DFT results

We ran HSE06 on Te on O's site in bixbyite In2O3 in Ia-3 (in its lowest form at each charge) (remark: not checked against measurements) and found that its relaxation volume in charge state 0 is 26.5 Å^3, its lower bound over defect orientations of the formation energy change per unit tensile biaxial strain in the (001) plane, defect charge 0 is -330 meV/%, its largest (most positive or least negative) strain derivative of the formation energy among defect orientations, (001) biaxial tension, q = 0 is -217 meV/%, its minimum ∂E_form/∂ε over orientations, uniaxial tension along [110] with lateral relaxation, charge state 0 is -172 meV/% and its rate of change of the formation energy with uniaxial-stress tensile strain along [110], q = 0, highest value over orientations is -46 meV/%.

We ran HSE06 on W on Si's site in zinc-blende SiGe in F-43m (an ordered alloy, in its lowest form at each charge) (remark: not checked against measurements) and found that its relaxation volume in charge state 0 is 7.4 Å^3, its slope of the defect formation energy versus biaxial strain in the (001) plane (tensile positive) for charge state 0 is -51 meV/% and its formation energy change per unit tensile strain under [110] uniaxial stress, defect charge 0 is -25 meV/%.

We ran r²SCAN on a Mg–N defect pair (Mg_{Si}–N_{O}) in low quartz (SiO2) (ground-state configuration in each charge state) (remark: depends on the cell's size; not checked against measurements) and found that its charge-state +1 relaxation volume, Fermi level pinned to the valence band edge is -10.2 Å^3 and its Ω_rel for q = +1 with EF at the conduction-band minimum is 4.7 Å^3.

We ran HSE06 on a B–Ge defect pair (B_{C}–Ge_{Si}) in 4H-SiC in P63mc, No. 186 (ground-state configuration in each charge state) (remark: not checked against measurements) and found that its charge-state -1 relaxation volume, Fermi level pinned to the valence band edge is 8.1 Å^3, its Ω_rel for q = -1 with EF at the conduction-band minimum is 7.7 Å^3, its slope of defect formation energy vs. (001) biaxial tensile strain, charge state -1, Fermi level at VBM is -177 meV/%, its strain derivative of the defect formation energy for uniaxial stress along [100] (tensile strain positive), charge state -1, EF at the VBM, minimum over defect orientations is -73 meV/% and its upper limit over orientations of the formation energy vs. tensile strain slope, uniaxial stress along [100], charge -1, Fermi energy at the valence band edge is -68 meV/%.

We ran DD-r2SCAN on a Be–Fe defect pair (Be_{Ga}–Fe_{Ga}) in wurtzite GaN in P63mc, No. 186 (ground-state configuration in each charge state) (remark: not checked against measurements) and found that its charge-state +1 relaxation volume, Fermi level pinned to the valence band edge is -3.6 Å^3, its Ω_rel for q = +1 with EF at the conduction-band minimum is 2.4 Å^3, its slope of defect formation energy vs. (001) biaxial tensile strain, charge state +1, Fermi level at VBM is 114 meV/%, its strain derivative of the defect formation energy for uniaxial stress along [100] (tensile strain positive), charge state +1, EF at the VBM, minimum over defect orientations is 21 meV/% and its upper limit over orientations of the formation energy vs. tensile strain slope, uniaxial stress along [100], charge +1, Fermi energy at the valence band edge is 74 meV/%.

We ran r²SCAN on Cl migration by the interstitial mechanism in Ni2Al3 in P-3m1 (at the highest saddle for diffusion within the (001) plane, Cl next to 1 Ni and 4 Al) (remark: rough, from a coarse k-mesh) and found that its trace of the relaxation volume tensor is 15.3 Å^3.

We ran DD-r2SCAN on a Be–Zr defect pair (Be_{Al}–Zr_{Al}) in wurtzite AlN in P63mc, No. 186 (ground-state configuration in each charge state) (remark: not checked against measurements) and found that its charge-state -1 relaxation volume, Fermi level pinned to the valence band edge is 5.7 Å^3, its Ω_rel for q = -1 with EF at the conduction-band minimum is -1.3 Å^3, its slope of defect formation energy vs. (001) biaxial tensile strain, charge state -1, Fermi level at VBM is -324 meV/%, its strain derivative of the defect formation energy for uniaxial stress along [100] (tensile strain positive), charge state -1, EF at the VBM, minimum over defect orientations is -130 meV/% and its upper limit over orientations of the formation energy vs. tensile strain slope, uniaxial stress along [100], charge -1, Fermi energy at the valence band edge is -86 meV/%.

We ran DD-r2SCAN on a C–Mg defect pair (C_{B}–Mg_{B}) in c-BN (ground-state configuration in each charge state) (remark: not checked against measurements) and found that its relaxation volume in charge state 0 is 8.4 Å^3, its lower bound over defect orientations of the formation energy change per unit tensile biaxial strain in the (001) plane, defect charge 0 is -367 meV/%, its largest (most positive or least negative) strain derivative of the formation energy among defect orientations, (001) biaxial tension, q = 0 is -325 meV/%, its minimum ∂E_form/∂ε over orientations, uniaxial tension along [110] with lateral relaxation, charge state 0 is -203 meV/% and its rate of change of the formation energy with uniaxial-stress tensile strain along [110], q = 0, highest value over orientations is -158 meV/%.

We ran HSE06 on Zr on La's site next to interstitial O in hexagonal La2O3 in P-3m1 (in its lowest form at each charge) (remark: not checked against measurements) and found that its charge-state +2 relaxation volume, Fermi level pinned to the valence band edge is 6.9 Å^3 and its Ω_rel for q = +2 with EF at the conduction-band minimum is 8.6 Å^3.

When a Cl–Sr defect pair (Cl_{O}–Sr_{Zr}) in monoclinic ZrO2 in P21/c, No. 14 (ground-state configuration in each charge state) is calculated with r²SCAN (remark: not checked against measurements), the charge-state -1 relaxation volume, Fermi level pinned to the valence band edge is 15.2 Å^3, the Ω_rel for q = -1 with EF at the conduction-band minimum is 15.1 Å^3, the slope of defect formation energy vs. (001) biaxial tensile strain, charge state -1, Fermi level at VBM is -482 meV/% and the ∂E_form/∂ε for [100] uniaxial loading with free lateral relaxation, tensile strain positive, charge -1, Fermi energy at the VBM is -108 meV/%.

When N on C's site next to a vacancy of C in C in Fd-3m (in the lowest form on its migration path) is calculated with r²SCAN (remark: a rival form or path lies close; this method missed its lab check), the charge-state -1 relaxation volume, Fermi level pinned to the valence band edge is 0.0 Å^3 and the Ω_rel for q = -1 with EF at the conduction-band minimum is -0.9 Å^3.

We ran r²SCAN on a Ca–Si defect pair (Ca_{Al}–Si_{Al}) in corundum (Al2O3) (ground-state configuration in each charge state) (remark: not checked against measurements) and found that its relaxation volume in charge state 0 is 8.6 Å^3, its slope of the defect formation energy versus biaxial strain in the (001) plane (tensile positive) for charge state 0 is -285 meV/% and its formation energy change per unit tensile strain under [100] uniaxial stress, defect charge 0 is -101 meV/%.

We ran HSE06 on a B–Ge defect pair (B_{Si}–Ge_{Si}) in beta-Si3N4 (ground-state configuration in each charge state) (remark: not checked against measurements) and found that its charge-state -1 relaxation volume, Fermi level pinned to the valence band edge is -3.1 Å^3, its Ω_rel for q = -1 with EF at the conduction-band minimum is -5.3 Å^3, its slope of defect formation energy vs. (001) biaxial tensile strain, charge state -1, Fermi level at VBM is 85 meV/%, its strain derivative of the defect formation energy for uniaxial stress along [100] (tensile strain positive), charge state -1, EF at the VBM, minimum over defect orientations is 19 meV/% and its upper limit over orientations of the formation energy vs. tensile strain slope, uniaxial stress along [100], charge -1, Fermi energy at the valence band edge is 32 meV/%.

When a Nb-on-Hf substitution in baddeleyite-type HfO2 (ground-state configuration in each charge state) is calculated with r²SCAN (remark: not checked against measurements), the charge-state -1 relaxation volume, Fermi level pinned to the valence band edge is 3.0 Å^3 and the Ω_rel for q = -1 with EF at the conduction-band minimum is 2.1 Å^3.

We ran HSE06 on Y on Ca's site next to a vacancy of Ca in CaF2 in Fm-3m (in its lowest form at each charge) (remark: not checked against measurements) and found that its relaxation volume in charge state 0 is 6.2 Å^3.

We ran r²SCAN on one S atom captured by the Zr monovacancy in zirconium nitride ZrN in Fm-3m, No. 225 (S coordinated by 1 N) (remark: rough, from a coarse k-mesh) and found that its trace of the relaxation volume tensor is 6.4 Å^3.

We ran r²SCAN on a Se–Sn defect pair (Se_{Si}–Sn_{Si}) in Si-I (ground-state configuration in each charge state) and found that its charge-state +2 relaxation volume, Fermi level pinned to the valence band edge is 17.3 Å^3, its Ω_rel for q = +2 with EF at the conduction-band minimum is 11.6 Å^3, its slope of defect formation energy vs. (001) biaxial tensile strain, charge state +2, Fermi level at VBM is -132 meV/%, its strain derivative of the defect formation energy for uniaxial stress along [110] (tensile strain positive), charge state +2, EF at the VBM, minimum over defect orientations is -66 meV/% and its upper limit over orientations of the formation energy vs. tensile strain slope, uniaxial stress along [110], charge +2, Fermi energy at the valence band edge is -58 meV/%.

We ran HSEsol on a Ca–H defect pair (Ca_{La}–H_{i}) in rhombohedral AlLaO3 in R-3c, No. 167 (ground-state configuration in each charge state) (remark: rough, as the host's stress is far from linear; not checked against measurements) and found that its relaxation volume in charge state 0 is 1.0 Å^3, its slope of the defect formation energy versus biaxial strain in the (001) plane (tensile positive) for charge state 0 is -42 meV/%, its minimum ∂E_form/∂ε over orientations, uniaxial tension along [100] with lateral relaxation, charge state 0 is -24 meV/% and its rate of change of the formation energy with uniaxial-stress tensile strain along [100], q = 0, highest value over orientations is 1 meV/%.

We ran PBEsol on Cr at an interstitial site in α-BeO (lowest-energy structure on the migration pathway) (remark: not checked against measurements) and found that its relaxation volume in charge state 0 is 20.4 Å^3.

When one Br atom captured by the Al monovacancy in Ti-Al compound TiAl3 in I4/mmm, No. 139 (most stable Al vacancy site, Br with 4 Ti and 8 Al neighbors) is calculated with r²SCAN (remark: rough, from a coarse k-mesh), the trace of the relaxation volume tensor is 4.6 Å^3.

We ran HSE06 on Ga on Ge's site next to N on Ge's site in diamond-cubic Ge in Fd-3m (in its lowest form at each charge) and found that its charge-state -1 relaxation volume, Fermi level pinned to the valence band edge is -22.5 Å^3, its Ω_rel for q = -1 with EF at the conduction-band minimum is -30.7 Å^3, its slope of defect formation energy vs. (001) biaxial tensile strain, charge state -1, Fermi level at VBM is 132 meV/%, its strain derivative of the defect formation energy for uniaxial stress along [110] (tensile strain positive), charge state -1, EF at the VBM, minimum over defect orientations is 57 meV/% and its upper limit over orientations of the formation energy vs. tensile strain slope, uniaxial stress along [110], charge -1, Fermi energy at the valence band edge is 73 meV/%.

We ran DD-r2SCAN on Zr on Ga's site next to interstitial O in β-Ga2O3 in C2/m (in its lowest form at each charge) (remark: not checked against measurements) and found that its charge-state +1 relaxation volume, Fermi level pinned to the valence band edge is 15.2 Å^3, its Ω_rel for q = +1 with EF at the conduction-band minimum is 22.4 Å^3, its slope of defect formation energy vs. (001) biaxial tensile strain, charge state +1, Fermi level at VBM is -231 meV/% and its ∂E_form/∂ε for [100] uniaxial loading with free lateral relaxation, tensile strain positive, charge +1, Fermi energy at the VBM is -30 meV/%.

When a Rh-on-Ge substitution in rutile GeO2 in P42/mnm, No. 136 (ground-state configuration in each charge state) is calculated with DD-r2SCAN (remark: not checked against measurements), the relaxation volume in charge state 0 is 3.4 Å^3.

When a Fe-on-Al substitution in zinc blende AlAs (ground-state configuration in each charge state) is calculated with HSE06 (remark: not checked against measurements), the charge-state -1 relaxation volume, Fermi level pinned to the valence band edge is 2.4 Å^3, the Ω_rel for q = -1 with EF at the conduction-band minimum is 5.9 Å^3, the slope of defect formation energy vs. (001) biaxial tensile strain, charge state -1, Fermi level at VBM is -12 meV/% and the ∂E_form/∂ε for [110] uniaxial loading with free lateral relaxation, tensile strain positive, charge -1, Fermi energy at the VBM is -6 meV/%.